Simulation summary

DFT-r2SCAN predicts that Si at the bcc Ta Σ5 (310)[001] symmetric tilt GB (solute on the Ta site 3.6 Å away from the interface plane, boundary area of 1.04 nm² per solute atom) (remark: this method missed its lab check) has an energy change on moving the solute from a substitutional site in bulk Ta to the segregation site of -0.88 eV.